DFT results

gas-phase reaction NbCl4(NHMe) → NbCl4 + NHMe; a collision-limit estimate on r²SCAN-D4//PBE0-D3(BJ) (remark: not checked against measurements); maximum possible log10 k∞ at 200 °C, k∞ in s⁻¹ -9.1; maximum possible log10 k∞ at 300 °C, k∞ in s⁻¹ -4.3; maximum possible log10 k∞ at 400 °C, k∞ in s⁻¹ -0.8
gas-phase reaction SeI → Se + I; a collision-limit estimate on ωB97M-V//PBE0-D3(BJ) (remark: not checked against measurements; spin-orbit coupling is treated only roughly); maximum possible log10 k∞ at 200 °C, k∞ in s⁻¹ -4.9; maximum possible log10 k∞ at 300 °C, k∞ in s⁻¹ -1.5; maximum possible log10 k∞ at 400 °C, k∞ in s⁻¹ 0.9
gas-phase reaction Pd(dmp)2 → Pd(dmp) + dmp, dmp: 3-dimethylaminopropyl; a collision-limit estimate on CCSD(T)//PBE0-D3(BJ) (remark: not checked against measurements); maximum possible log10 k∞ at 200 °C, k∞ in s⁻¹ -17.4; maximum possible log10 k∞ at 300 °C, k∞ in s⁻¹ -10.4; maximum possible log10 k∞ at 400 °C, k∞ in s⁻¹ -5.4
the gas-phase reaction ZrCl3(NH2) → ZrCl2(NH2) + Cl; a collision-limit estimate on CCSD(T)//PBE0-D3(BJ) (remark: not checked against measurements); maximum possible log10 k∞ at 200 °C, k∞ in s⁻¹ -36.3; maximum possible log10 k∞ at 300 °C, k∞ in s⁻¹ -27.2; maximum possible log10 k∞ at 400 °C, k∞ in s⁻¹ -20.7
the gas-phase reaction Hf(iBu)Cl3 → HfCl3 + iBu; a collision-limit estimate on ωB97M-V//PBE0-D3(BJ) (remark: not checked against measurements); maximum possible log10 k∞ at 200 °C, k∞ in s⁻¹ -14.5; maximum possible log10 k∞ at 300 °C, k∞ in s⁻¹ -8.5; maximum possible log10 k∞ at 400 °C, k∞ in s⁻¹ -4.3
gas-phase reaction Al(CH2Ph)Cl2 → AlCl2 + CH2Ph; a collision-limit estimate on ωB97M(2)//PBE0-D3(BJ) (remark: not checked against measurements); maximum possible log10 k∞ at 200 °C, k∞ in s⁻¹ -13.7; maximum possible log10 k∞ at 300 °C, k∞ in s⁻¹ -7.9; maximum possible log10 k∞ at 400 °C, k∞ in s⁻¹ -3.9
gas-phase reaction B(NMe2)(OiPr)2 → B(OiPr)2 + NMe2; a collision-limit estimate on r²SCAN-D4//PBE0-D3(BJ) (remark: not checked against measurements); maximum possible log10 k∞ at 200 °C, k∞ in s⁻¹ -27.3; maximum possible log10 k∞ at 300 °C, k∞ in s⁻¹ -18.9; maximum possible log10 k∞ at 400 °C, k∞ in s⁻¹ -13.1
gas-phase reaction NbI2 → NbI + I; a collision-limit estimate on ωB97M(2)//PBE0-D3(BJ) (remark: not checked against measurements); maximum possible log10 k∞ at 200 °C, k∞ in s⁻¹ -23.6; maximum possible log10 k∞ at 300 °C, k∞ in s⁻¹ -16.7; maximum possible log10 k∞ at 400 °C, k∞ in s⁻¹ -11.9
gas-phase reaction Ag(mmp) → Ag + mmp, mmp: 1-methoxy-2-methyl-2-propoxo; a collision-limit estimate on ωB97M(2)//PBE0-D3(BJ) (remark: not checked against measurements); maximum possible log10 k∞ at 200 °C, k∞ in s⁻¹ -7.1; maximum possible log10 k∞ at 300 °C, k∞ in s⁻¹ -2.9; maximum possible log10 k∞ at 400 °C, k∞ in s⁻¹ 0.0
gas-phase reaction CoEt(CO)4 → CoEt(CO)3 + CO; a collision-limit estimate on r²SCAN-D4//PBE0-D3(BJ) (remark: not checked against measurements); maximum possible log10 k∞ at 200 °C, k∞ in s⁻¹ 5.1; maximum possible log10 k∞ at 300 °C, k∞ in s⁻¹ 7.3; maximum possible log10 k∞ at 400 °C, k∞ in s⁻¹ 8.8
the gas-phase reaction Hf(OtBu)4 → Hf(OtBu)3 + OtBu; a collision-limit estimate on PBE0-D3(BJ) (remark: not checked against measurements); maximum possible log10 k∞ at 200 °C, k∞ in s⁻¹ -33.6; maximum possible log10 k∞ at 300 °C, k∞ in s⁻¹ -24.2; maximum possible log10 k∞ at 400 °C, k∞ in s⁻¹ -17.6
gas-phase reaction Co(C5Me5)2 → Co(C5Me5) + C5Me5; a collision-limit estimate on PBE0-D3(BJ) (remark: not checked against measurements; a ground state's spin is unsure); maximum possible log10 k∞ at 200 °C, k∞ in s⁻¹ -19.4; maximum possible log10 k∞ at 300 °C, k∞ in s⁻¹ -12.4; maximum possible log10 k∞ at 400 °C, k∞ in s⁻¹ -7.4
gas-phase reaction Si(SiMe3)F3 → SiF3 + SiMe3; a collision-limit estimate on CCSD(T)//PBE0-D3(BJ) (remark: not checked against measurements); maximum possible log10 k∞ at 200 °C, k∞ in s⁻¹ -20.7; maximum possible log10 k∞ at 300 °C, k∞ in s⁻¹ -13.7; maximum possible log10 k∞ at 400 °C, k∞ in s⁻¹ -8.9
the gas-phase reaction SeMe(iPr) → SeMe + iPr; a collision-limit estimate on CCSD(T)//PBE0-D3(BJ) (remark: not checked against measurements); maximum possible log10 k∞ at 200 °C, k∞ in s⁻¹ -9.2; maximum possible log10 k∞ at 300 °C, k∞ in s⁻¹ -4.3; maximum possible log10 k∞ at 400 °C, k∞ in s⁻¹ -0.8
the gas-phase reaction ZrH(OMe)3 → ZrH(OMe)2 + OMe; a collision-limit estimate on ωB97M(2)//PBE0-D3(BJ) (remark: not checked against measurements); maximum possible log10 k∞ at 200 °C, k∞ in s⁻¹ -35.8; maximum possible log10 k∞ at 300 °C, k∞ in s⁻¹ -26.1; maximum possible log10 k∞ at 400 °C, k∞ in s⁻¹ -19.3
gas-phase reaction AlF3(C2H4) → AlF3 + C2H4; a collision-limit estimate on ωB97M(2)//PBE0-D3(BJ) (remark: not checked against measurements); maximum possible log10 k∞ at 200 °C, k∞ in s⁻¹ 9.3; maximum possible log10 k∞ at 300 °C, k∞ in s⁻¹ 10.5; maximum possible log10 k∞ at 400 °C, k∞ in s⁻¹ 11.4
gas-phase reaction [Y(OH)3]2 → 2 Y(OH)3; a collision-limit estimate on ωB97M-V//PBE0-D3(BJ) (remark: not checked against measurements); maximum possible log10 k∞ at 200 °C, k∞ in s⁻¹ -10.9; maximum possible log10 k∞ at 300 °C, k∞ in s⁻¹ -5.8; maximum possible log10 k∞ at 400 °C, k∞ in s⁻¹ -2.2
gas-phase reaction SiMe3Br → SiMe3 + Br; a collision-limit estimate on r²SCAN-D4//PBE0-D3(BJ) (remark: not checked against measurements); maximum possible log10 k∞ at 200 °C, k∞ in s⁻¹ -28.3; maximum possible log10 k∞ at 300 °C, k∞ in s⁻¹ -20.4; maximum possible log10 k∞ at 400 °C, k∞ in s⁻¹ -14.9
gas-phase reaction SnH2Br2 → SnHBr2 + H; a collision-limit estimate on PBE0-D3(BJ) (remark: not checked against measurements); maximum possible log10 k∞ at 200 °C, k∞ in s⁻¹ -14.0; maximum possible log10 k∞ at 300 °C, k∞ in s⁻¹ -8.6; maximum possible log10 k∞ at 400 °C, k∞ in s⁻¹ -4.8
gas-phase reaction TaCl2(OH)3 → TaCl2(OH)2 + OH; a collision-limit estimate on ωB97M(2)//PBE0-D3(BJ) (remark: not checked against measurements); maximum possible log10 k∞ at 200 °C, k∞ in s⁻¹ -32.5; maximum possible log10 k∞ at 300 °C, k∞ in s⁻¹ -23.7; maximum possible log10 k∞ at 400 °C, k∞ in s⁻¹ -17.5
the gas-phase reaction [Ge(OEt)2]2 → 2 Ge(OEt)2; a collision-limit estimate on r²SCAN-D4//PBE0-D3(BJ) (remark: not checked against measurements); maximum possible log10 k∞ at 200 °C, k∞ in s⁻¹ 8.3; maximum possible log10 k∞ at 300 °C, k∞ in s⁻¹ 10.3; maximum possible log10 k∞ at 400 °C, k∞ in s⁻¹ 11.7
gas-phase reaction Ga(allyl)Me2 → GaMe2 + allyl; a collision-limit estimate on ωB97M(2)//PBE0-D3(BJ) (remark: not checked against measurements); maximum possible log10 k∞ at 200 °C, k∞ in s⁻¹ -10.0; maximum possible log10 k∞ at 300 °C, k∞ in s⁻¹ -5.1; maximum possible log10 k∞ at 400 °C, k∞ in s⁻¹ -1.6
the gas-phase reaction SnF3(OH) → SnF3 + OH; a collision-limit estimate on ωB97M(2)//PBE0-D3(BJ) (remark: not checked against measurements); maximum possible log10 k∞ at 200 °C, k∞ in s⁻¹ -22.7; maximum possible log10 k∞ at 300 °C, k∞ in s⁻¹ -15.7; maximum possible log10 k∞ at 400 °C, k∞ in s⁻¹ -10.8
gas-phase reaction SiMe3(CH2SiMe3) → SiMe3 + CH2SiMe3; a collision-limit estimate on r²SCAN-D4//PBE0-D3(BJ) (remark: not checked against measurements); maximum possible log10 k∞ at 200 °C, k∞ in s⁻¹ -18.2; maximum possible log10 k∞ at 300 °C, k∞ in s⁻¹ -11.4; maximum possible log10 k∞ at 400 °C, k∞ in s⁻¹ -6.7
gas-phase reaction NiCl2(NMe3) → NiCl2 + NMe3; a collision-limit estimate on PBE0-D3(BJ) (remark: not checked against measurements); maximum possible log10 k∞ at 200 °C, k∞ in s⁻¹ 2.7; maximum possible log10 k∞ at 300 °C, k∞ in s⁻¹ 5.2; maximum possible log10 k∞ at 400 °C, k∞ in s⁻¹ 6.9
gas-phase reaction SiEtF3 → SiEtF2 + F; a collision-limit estimate on CCSD(T)//PBE0-D3(BJ) (remark: not checked against measurements); maximum possible log10 k∞ at 200 °C, k∞ in s⁻¹ -58.2; maximum possible log10 k∞ at 300 °C, k∞ in s⁻¹ -45.0; maximum possible log10 k∞ at 400 °C, k∞ in s⁻¹ -35.7
gas-phase reaction SeH(NEt2) → SeH + NEt2; a collision-limit estimate on CCSD(T)//PBE0-D3(BJ) (remark: not checked against measurements); maximum possible log10 k∞ at 200 °C, k∞ in s⁻¹ -4.1; maximum possible log10 k∞ at 300 °C, k∞ in s⁻¹ -0.2; maximum possible log10 k∞ at 400 °C, k∞ in s⁻¹ 2.5
gas-phase reaction AlH2Br → AlH2 + Br; a collision-limit estimate on PBE0-D3(BJ) (remark: not checked against measurements); maximum possible log10 k∞ at 200 °C, k∞ in s⁻¹ -30.2; maximum possible log10 k∞ at 300 °C, k∞ in s⁻¹ -22.1; maximum possible log10 k∞ at 400 °C, k∞ in s⁻¹ -16.4
the gas-phase reaction [Y(OiPr)3]2 → 2 Y(OiPr)3; a collision-limit estimate on ωB97M-V//PBE0-D3(BJ) (remark: not checked against measurements); maximum possible log10 k∞ at 200 °C, k∞ in s⁻¹ -8.4; maximum possible log10 k∞ at 300 °C, k∞ in s⁻¹ -2.8; maximum possible log10 k∞ at 400 °C, k∞ in s⁻¹ 1.1
the gas-phase reaction V(NtBu)(NEtMe)3 → V(NtBu)(NEtMe)2 + NEtMe; a collision-limit estimate on ωB97M-V//PBE0-D3(BJ) (remark: not checked against measurements); maximum possible log10 k∞ at 200 °C, k∞ in s⁻¹ -8.6; maximum possible log10 k∞ at 300 °C, k∞ in s⁻¹ -3.4; maximum possible log10 k∞ at 400 °C, k∞ in s⁻¹ 0.2
the gas-phase reaction Ga(dmp) → Ga + dmp, dmp: 3-dimethylaminopropyl; a collision-limit estimate on ωB97M-V//PBE0-D3(BJ) (remark: not checked against measurements); maximum possible log10 k∞ at 200 °C, k∞ in s⁻¹ -14.1; maximum possible log10 k∞ at 300 °C, k∞ in s⁻¹ -8.6; maximum possible log10 k∞ at 400 °C, k∞ in s⁻¹ -4.7
gas-phase reaction [AlEt3]2 → 2 AlEt3; a collision-limit estimate on CCSD(T)//PBE0-D3(BJ) (remark: not checked against measurements); maximum possible log10 k∞ at 200 °C, k∞ in s⁻¹ 10.6; maximum possible log10 k∞ at 300 °C, k∞ in s⁻¹ 12.2